formula & space group & case & functional & remark & result \\
\hline
tetragonal Mn-Fe-Pt compound MnFePt$_6$ & P4/mmm & - & WC & - & density of states within about 0.2 eV of the Fermi level 0.813 states/eV per atom; spin polarisation near the Fermi level 3.64 %; largest spin moment on one atom 3.850 μB \\
BN (boron nitride) & - & two-dimensional (2D) nanosheet & MS2 & - & electron affinity 0.97 eV \\
monoclinic Al7 As1 P6 & Cm & - & PET-MAD-S 1.6 (machine-learned potential) & without LO-TO splitting & highest zone-center phonon 443 cm⁻¹ \\
cubic YFeNi$_4$Se$_8$ (yttrium iron nickel selenide) & F$\bar{4}$3m & pressurized to 4.5 GPa & MACE-MPA-0 (machine-learned potential) & - & volume 19.5 Å³ per atom \\
tetragonal Pb$_2$HfTiO$_6$ (lead hafnium titanium oxide) & P4mm & -1.5% (001) biaxial strain & DFT-LDA & - & strain normal to the (001) plane 2.035 % \\
tetragonal Mn-Au compound MnAu$_2$ & I4/mmm & +0.8% (001) biaxial strain & optB86b-vdW & - & volume 16.5 Å³ per atom \\
LaScN2 & P4/mmm & - & r²SCAN & doubtful & density of states within about 0.2 eV of the Fermi level 0.070 states/eV per atom \\
rhombohedral C1 In2 Te1 & R3m & - & MACE-MPA-0 (machine-learned potential) & without LO-TO splitting & highest zone-center phonon 454 cm⁻¹ \\
In3As2Sb & Imm2 & - & PBE+D3(BJ) & doubtful & shear modulus (Hill average) 23.05 GPa; Young's modulus (Hill average) 59.77 GPa; Poisson's ratio (Hill average) 0.297; Vickers hardness (empirical estimate) 3.480 GPa; longitudinal speed of sound in a polycrystal 3.803 km/s; transverse speed of sound in a polycrystal 2.045 km/s \\
IrO2 & P42/mnm & +1.5% biaxial strain in the (001) plane, other dimensions held & MACE-MPA-0 (machine-learned potential) & - & energy relative to the unstrained cell 8.034 meV/atom; mean in-plane stress, positive in tension 7.466 GPa \\
cubic ordered Al$_{0.25}$Ga$_{0.75}$P & P$\bar{4}$3m & +1.5% (001) biaxial strain & GFN1-xTB (tight binding) & without LO-TO splitting & highest zone-center phonon 352 cm⁻¹ \\
monoclinic YSc$_2$GaN$_4$ (yttrium scandium gallium nitride) & Cm & - & PET-OMat-S+D3(BJ) (machine-learned potential) & without LO-TO splitting & highest zone-center phonon 632 cm⁻¹ \\
trigonal Mo1 S1 Se3 W1 & P3m1 & - & PBE+D3(BJ) & - & theoretical smallest direct gap 1.483 eV \\
trigonal Pb-La-Tl-Ga compound Pb$_3$La$_3$TlGa$_2$ & P3 & - & PET-OMAD-S (machine-learned potential) & without LO-TO splitting & highest zone-center phonon 147 cm⁻¹ \\
orthorhombic Ge1 Si1 Ta1 Ti1 & Pmmm & -1% (001) biaxial strain & r²SCAN & - & theoretical band gap 0.00 eV \\
orthorhombic SrAg$_2$ZrS$_4$ (strontium silver zirconium sulfide) & Cmm2 & - & GGA-PBE & - & electron effective mass 0.57 electron masses \\